Calculated properties

Formula & Symmetry & Case & Theory & Remark & Specific surface energy [J/m2] \\
\hline
PtZn$_3$ & I4/mmm, no. 139 & (100) facet, 7.5 Å thick film & DFT (r2SCAN) & - & 1.5 \\
La$_2$CoRhO$_6$ & R$\bar{3}$, no. 148 & (11$\bar{2}$0) facet, 11.2 Å thick film & hybrid DFT (HSE06) & doubtful: it includes the strain energy of another functional's geometry & 0.8 \\